Computed values

optB88-vdW//r²SCAN+rVV10 gives the reaction HfCl4 → HfCl3* + Cl* on hydroxylated monoclinic HfO₂(1̄11) surface with 2.3 terminal and 2.3 bridging OH groups per nm² (1.31 nm² cell) (remark: r2SCAN+rVV10 missed its lab check on barriers; a higher saddle may lie on the way; other bonds change too) an activation energy E_a referenced to the adsorbed state of 0.32 eV and an energy of the transition state with respect to the separated reactants of -2.35 eV.
r²SCAN+rVV10 predicts that the reaction O-H* + Si(OEt)4 → O-Si(OEt)3* + EtOH (first ligand exchange) on amorphous SiO₂ with an areal OH density of 4.1 groups/nm² (1.45 nm² cell) (remark: this method missed its lab check on barriers; one patch of a glass that a learned potential made) has an E_a (relative to the adsorbed state) of 1.36 eV, an E_TS − E(separated reactants) of -0.15 eV and an E_b,rev referenced to the adsorbed products of 1.36 eV.